| compound | case | functional | remark | net Mo growth per cycle (400 °C) [atoms/nm²] | net Si growth per cycle (400 °C) [atoms/nm²] |
|---|---|---|---|---|---|
| thermal ALD of MoSi2 on Mo/Si-terminated tetragonal MoSi2(110) from Mo((CH3)3CN)2(N(CH3)2)2, then SiCl4, then H2 | doses: 10 Pa for 2 s then 100 Pa for 10 s then 100 Pa for 10 s, with 5 s purges | a mean-field microkinetic model on r2SCAN+rVV10//rev-vdW-DF2 (worse than guessing on published processes) | this model missed its lab check; growth from the precursor alone may be false; the model has no sink for the precursor's carbon, so any that stays limits growth; some by-products' volatility is assumed; saturation is unsure, as dense layers rebuild the surface; no growth of MoSi2, with solid Si3N4 favoured; that may be false, as this functional puts deposition too far uphill | 0.0062 | 0.013 |